Computed values

| Crystal | Theory | Remark | Standard deviation over sites beside voids of the transition level (0/-2) [eV] | Standard deviation over sites beside voids of the transition level (0/-1) [eV] | Standard deviation over sites beside voids of the transition level (-1/-2) [eV] |
|---|---|---|---|---|---|
| an interstitial O2 molecule in amorphous In-Ga oxide (In:Ga = 1:1) | r2SCAN meta-GGA | a learned potential made the glass; not checked against measurements, and a related check on crystals missed | 0.22 | 0.24 | 0.36 |
| single O₂ molecule in an interstitial position in amorphous 5:1 In-Zn oxide | HSE06 (relaxed in HSE06) | a learned potential made the glass; not checked against measurements, and a related check on crystals missed | 0.18 | 0.26 | 0.27 |